r2SCAN+rVV10 with HSE06 band edges run on Rb2AgNbS4 [Fddd], N on S's site (remark: further charges may be stable) finished: unpaired electron count at charge 0 = 1, unpaired electron count at charge -1 = 0.00
r2SCAN with HSE06 band edges run on Y4GeO8 [No. 62], V_Ge finished: unpaired electron count at charge +2 = 0.00, unpaired electron count at charge +1 = 1, unpaired electron count at charge 0 = 0.00, unpaired electron count at charge -2 = 0.00, unpaired electron count at charge -3 = 1, unpaired electron count at charge -4 = 0.00
r2SCAN+rVV10 with HSE06 band edges run on AgAlTe2 [No. 122], Ag_i finished: unpaired electron count at charge +1 = 0.00, unpaired electron count at charge 0 = 1, unpaired electron count at charge -1 = 0.00
r2SCAN with HSE06 band edges run on MgCN2 [No. 166], N_i finished: unpaired electron count at charge +1 = 0.00, unpaired electron count at charge 0 = 1, unpaired electron count at charge -1 = 0.00, unpaired electron count at charge -3 = 0.00
r2SCAN with HSE06 band edges run on monoclinic RbTaO3 [C2/m], interstitial O finished: unpaired electron count at charge +2 = 0.00, unpaired electron count at charge +1 = 1, unpaired electron count at charge 0 = 0.00, unpaired electron count at charge -2 = 0.00
r2SCAN with HSE06 band edges run on MgSeO4 [Pnma], interstitial H finished: unpaired electron count at charge +1 = 0.00, unpaired electron count at charge 0 = 1, unpaired electron count at charge -1 = 0.00
r2SCAN+rVV10 with HSE06 band edges run on AlICl6 [No. 4], Mg_Al finished: unpaired electron count at charge +1 = 0.00, unpaired electron count at charge 0 = 1, unpaired electron count at charge -1 = 0.00
r2SCAN with HSE06 band edges run on ZrTiO4 [P2/c], F on O's site, site 4g at 0.24 0.08 0.59 (remark: further charges may be stable) finished: unpaired electron count at charge +1 = 0.00, unpaired electron count at charge 0 = 1
r2SCAN with HSE06 band edges run on Al5As3S3 [No. 25], S_Al, Wyckoff position 1a (0, 0, 0) finished: unpaired electron count at charge +1 = 0.00, unpaired electron count at charge 0 = 1, unpaired electron count at charge -1 = 0.00, unpaired electron count at charge -3 = 0.00
r2SCAN with HSE06 band edges run on monoclinic HfO2, Au_Hf finished: unpaired electron count at charge +1 = 0.00, unpaired electron count at charge -1 = 0.00, unpaired electron count at charge -2 = 1, unpaired electron count at charge -3 = 0.00
r2SCAN+rVV10 with HSE06 band edges run on Ba4TiSb4 [No. 137], V_Ba finished: unpaired electron count at charge +2 = 0.00, unpaired electron count at charge 0 = 0.00, unpaired electron count at charge -1 = 1, unpaired electron count at charge -2 = 0.00
r2SCAN with HSE06 band edges run on Ba2Zr7O16 [No. 148], N_O, Wyck. 18f, x/a = 0.01, y/b = 0.29, z/c = 0.14 (remark: further charges may be stable) finished: unpaired electron count at charge +3 = 2, unpaired electron count at charge +2 = 1, unpaired electron count at charge -1 = 0.00
r2SCAN+rVV10 with HSE06 band edges run on PdGeSeS2 [C2/m], Sb on Ge's site finished: unpaired electron count at charge +1 = 0.00, unpaired electron count at charge 0 = 1, unpaired electron count at charge -1 = 0.00
r2SCAN with HSE06 band edges run on Sr2ZnO3 [No. 62], vanadium-for-Zn substitution finished: unpaired electron count at charge +3 = 0.00, unpaired electron count at charge +2 = 1, unpaired electron count at charge +1 = 2, unpaired electron count at charge 0 = 3
r2SCAN with HSE06 band edges run on Y2(CO3)3 [No. 199], O_i finished: unpaired electron count at charge +2 = 0.00, unpaired electron count at charge +1 = 1, unpaired electron count at charge 0 = 0.00, unpaired electron count at charge -2 = 0.00
r2SCAN+rVV10 with HSE06 band edges run on Ba4SeS3 [Cmmm], S vacancy, site 4e at 0.25 0.25 0 (remark: further charges may be stable) finished: unpaired electron count at charge +2 = 0.00, unpaired electron count at charge +1 = 1, unpaired electron count at charge 0 = 0.00